GaSb, Co-on-Ga substitution, charge state -1, 3 unpaired electrons, free-carrier scattering neglected, defect concentration 1 × 10²⁰ cm⁻³ / r2SCAN + T-matrix and Boltzmann transport (remark: this method missed its lab check on dopants that give free carriers; the defect's scattering is probably a little low; leaves out scattering by the defect's spin or reorientation) / mean phonon-defect scattering rate (0.5 THz) 0.036 ns⁻¹ / mean phonon-defect scattering rate (1 THz) 0.77 ns⁻¹ / mean phonon-defect scattering rate (1.5 THz) 8.3 ns⁻¹ / mean phonon-defect scattering rate (2 THz) 17 ns⁻¹ / mean phonon-defect scattering rate (3 THz) 3.3 ns⁻¹
rhombohedral ZnInGaO4 in R3m, rhombohedral, Si-on-Ga substitution, ordered model, q = +1, n_def = 1×10²⁰ cm⁻³, without phonon-carrier scattering / r2SCAN + T-matrix and Boltzmann transport (remark: this method missed its lab check on dopants that give free carriers; the defect's scattering is probably a little low; the real, disordered material conducts heat much less well) / mean phonon-defect scattering rate (1.5 THz) 0.41 ns⁻¹
Ge, substitutional Te atom, defect conc. 1E20/cm³, charge 0 / HSE06 (partly with r2SCAN force constants) + T-matrix and Boltzmann transport (remark: the same calculation in r2SCAN missed its lab check; from a small supercell, whose images affect the defect strongly; the force constants are rough) / mean phonon-defect scattering rate (0.5 THz) 0.082 ns⁻¹ / mean phonon-defect scattering rate (1 THz) 1.5 ns⁻¹ / mean phonon-defect scattering rate (1.5 THz) 13 ns⁻¹ / mean phonon-defect scattering rate (2 THz) 83 ns⁻¹ / mean phonon-defect scattering rate (3 THz) 40 ns⁻¹ / mean phonon-defect scattering rate (4 THz) 26 ns⁻¹
InP, Al at an interstitial site, 1 × 10²⁰ cm⁻³ defects in the +2 charge state, 1 unpaired electron each, excluding scattering by free carriers / PBEsol (partly with r2SCAN force constants) + T-matrix and Boltzmann transport (remark: the same calculation in r2SCAN missed its lab check on dopants that give free carriers; the defect's scattering is probably a little low; leaves out scattering by the defect's spin or reorientation) / mean phonon-defect scattering rate (0.5 THz) 0.020 ns⁻¹ / mean phonon-defect scattering rate (1 THz) 1.1 ns⁻¹ / mean phonon-defect scattering rate (1.5 THz) 39 ns⁻¹ / mean phonon-defect scattering rate (2 THz) 83 ns⁻¹ / mean phonon-defect scattering rate (3 THz) 96 ns⁻¹
wurtzite AlN in P63mc, As on Al's site, charge -1, 1 unpaired electron, no free-carrier scattering, 1e20 defects/cm³ / PBEsol (partly with r2SCAN force constants) + T-matrix and Boltzmann transport (remark: the same calculation in r2SCAN missed its lab check on dopants that give free carriers; the defect's scattering is probably a little low; leaves out scattering by the defect's spin or reorientation; from a small supercell, whose images affect the defect strongly) / mean phonon-defect scattering rate (2 THz) 5.3 ns⁻¹ / mean phonon-defect scattering rate (3 THz) 260 ns⁻¹ / mean phonon-defect scattering rate (4 THz) 220 ns⁻¹ / mean phonon-defect scattering rate (6 THz) 150 ns⁻¹ / mean phonon-defect scattering rate (8 THz) 150 ns⁻¹ / mean phonon-defect scattering rate (12 THz) 130 ns⁻¹
beta-Si3N4, Se-on-N substitution, N 2c site on the threefold axis, -1 charge state, free-carrier scattering neglected, defect concentration 1 × 10²⁰ cm⁻³ / HSE06 (partly with r2SCAN force constants) + T-matrix and Boltzmann transport (remark: the same calculation in r2SCAN missed its lab check on dopants that give free carriers; the defect's scattering is probably a little low; this method makes the pure crystal's conductivity far too high) / mean phonon-defect scattering rate (2 THz) 1.7 ns⁻¹ / mean phonon-defect scattering rate (3 THz) 25 ns⁻¹ / mean phonon-defect scattering rate (4 THz) 220 ns⁻¹ / mean phonon-defect scattering rate (6 THz) 180 ns⁻¹ / mean phonon-defect scattering rate (8 THz) 170 ns⁻¹ / mean phonon-defect scattering rate (12 THz) 160 ns⁻¹
4H-SiC in P63mc, Fe on Si's site, 4H polytype, hexagonal (h) Si site, charge +2, 2 unpaired electrons, no free-carrier scattering, 1e20 defects/cm³ / r2SCAN + T-matrix and Boltzmann transport (remark: this method missed its lab check on dopants that give free carriers; the defect's scattering is probably a little low; leaves out scattering by the defect's spin or reorientation) / mean phonon-defect scattering rate (2 THz) 0.20 ns⁻¹ / mean phonon-defect scattering rate (3 THz) 1.1 ns⁻¹ / mean phonon-defect scattering rate (4 THz) 4.1 ns⁻¹ / mean phonon-defect scattering rate (6 THz) 84 ns⁻¹ / mean phonon-defect scattering rate (8 THz) 130 ns⁻¹ / mean phonon-defect scattering rate (12 THz) 97 ns⁻¹
alpha-Al2O3, N at an interstitial site, charge state +3, free-carrier scattering neglected, defect concentration 1 × 10²⁰ cm⁻³ / PBEsol (partly with r2SCAN force constants) + T-matrix and Boltzmann transport (remark: the same calculation in r2SCAN missed its lab check on dopants that give free carriers; the defect's scattering is probably a little low) / mean phonon-defect scattering rate (2 THz) 1.8 ns⁻¹ / mean phonon-defect scattering rate (3 THz) 10 ns⁻¹ / mean phonon-defect scattering rate (4 THz) 42 ns⁻¹ / mean phonon-defect scattering rate (6 THz) 320 ns⁻¹ / mean phonon-defect scattering rate (8 THz) 250 ns⁻¹ / mean phonon-defect scattering rate (12 THz) 250 ns⁻¹
β-Ga2O3 in C2/m, Se on O's site, threefold (two octahedral Ga neighbors) O site, charge +2, Se relaxed off the site, no free-carrier scattering, 1e20 defects/cm³ / PBEsol (partly with r2SCAN force constants) + T-matrix and Boltzmann transport (remark: the same calculation in r2SCAN missed its lab check on dopants that give free carriers; the defect's scattering is probably a little low; the longest shear waves are probably too slow) / mean phonon-defect scattering rate (1 THz) 3.2 ns⁻¹
zinc blende GeSi, W-on-Si substitution, ordered model, q = -1, S = 1/2, without phonon-carrier scattering, n_def = 1×10²⁰ cm⁻³ / HSE06 (partly with r2SCAN force constants) + T-matrix and Boltzmann transport (remark: the same calculation in r2SCAN missed its lab check on dopants that give free carriers; leaves out scattering by the defect's spin or reorientation; from a small supercell, whose images affect the defect strongly; the real, disordered material conducts heat much less well; the force constants are rough) / mean phonon-defect scattering rate (0.5 THz) 0.11 ns⁻¹ / mean phonon-defect scattering rate (1 THz) 1.9 ns⁻¹ / mean phonon-defect scattering rate (1.5 THz) 15 ns⁻¹ / mean phonon-defect scattering rate (2 THz) 190 ns⁻¹ / mean phonon-defect scattering rate (3 THz) 140 ns⁻¹ / mean phonon-defect scattering rate (4 THz) 74 ns⁻¹
GaAs, Au-on-Ga substitution, defect conc. 1E20/cm³, zero charge, 2 unpaired e⁻ / r2SCAN + T-matrix and Boltzmann transport (remark: this method missed its lab check; leaves out scattering by the defect's spin or reorientation; rough, as its electronic state depends on the k-points; sensitive to a small gap between the defect's levels) / mean phonon-defect scattering rate (0.5 THz) 0.48 ns⁻¹ / mean phonon-defect scattering rate (1 THz) 37 ns⁻¹ / mean phonon-defect scattering rate (1.5 THz) 170 ns⁻¹ / mean phonon-defect scattering rate (2 THz) 80 ns⁻¹ / mean phonon-defect scattering rate (3 THz) 60 ns⁻¹ / mean phonon-defect scattering rate (4 THz) 56 ns⁻¹
bixbyite In2O3 in Ia-3, Fe on In's site, S6-symmetric In site, charge +1, 4 unpaired electrons, no free-carrier scattering, 1e20 defects/cm³ / PBEsol (partly with r2SCAN force constants) + T-matrix and Boltzmann transport (remark: the same calculation in r2SCAN missed its lab check on dopants that give free carriers; the defect's scattering is probably a little low; leaves out scattering by the defect's spin or reorientation; the change in the bonds probably reaches beyond the atoms calculated) / mean phonon-defect scattering rate (0.5 THz) 0.046 ns⁻¹ / mean phonon-defect scattering rate (1 THz) 0.66 ns⁻¹ / mean phonon-defect scattering rate (1.5 THz) 3.1 ns⁻¹ / mean phonon-defect scattering rate (2 THz) 12 ns⁻¹ / mean phonon-defect scattering rate (3 THz) 65 ns⁻¹ / mean phonon-defect scattering rate (4 THz) 60 ns⁻¹
Si, substitutional Te atom, defect conc. 1E20/cm³, charge 0 / r2SCAN + T-matrix and Boltzmann transport (remark: this method missed its lab check; rough, as its electronic state depends on the k-points; sensitive to a small gap between the defect's levels) / mean phonon-defect scattering rate (1 THz) 0.83 ns⁻¹ / mean phonon-defect scattering rate (1.5 THz) 7.3 ns⁻¹ / mean phonon-defect scattering rate (2 THz) 140 ns⁻¹ / mean phonon-defect scattering rate (3 THz) 110 ns⁻¹ / mean phonon-defect scattering rate (4 THz) 130 ns⁻¹ / mean phonon-defect scattering rate (6 THz) 150 ns⁻¹
zinc-blende AlP in F-43m, interstitial Zn, charge +2, no free-carrier scattering, 1e20 defects/cm³ / PBEsol (partly with r2SCAN force constants) + T-matrix and Boltzmann transport (remark: the same calculation in r2SCAN missed its lab check on dopants that give free carriers; the defect's scattering is probably a little low) / mean phonon-defect scattering rate (1 THz) 0.32 ns⁻¹ / mean phonon-defect scattering rate (1.5 THz) 2.4 ns⁻¹ / mean phonon-defect scattering rate (2 THz) 15 ns⁻¹ / mean phonon-defect scattering rate (3 THz) 150 ns⁻¹ / mean phonon-defect scattering rate (4 THz) 110 ns⁻¹ / mean phonon-defect scattering rate (6 THz) 150 ns⁻¹
GaP, Ru-on-Ga substitution, charge state +1, free-carrier scattering neglected, defect concentration 1 × 10²⁰ cm⁻³ / HSE06 (partly with r2SCAN force constants) + T-matrix and Boltzmann transport (remark: the same calculation in r2SCAN missed its lab check on dopants that give free carriers; the defect's scattering is probably a little low; from a small supercell, whose images affect the defect strongly) / mean phonon-defect scattering rate (0.5 THz) 0.0024 ns⁻¹ / mean phonon-defect scattering rate (1 THz) 0.033 ns⁻¹ / mean phonon-defect scattering rate (1.5 THz) 0.17 ns⁻¹ / mean phonon-defect scattering rate (2 THz) 1.1 ns⁻¹ / mean phonon-defect scattering rate (3 THz) 15 ns⁻¹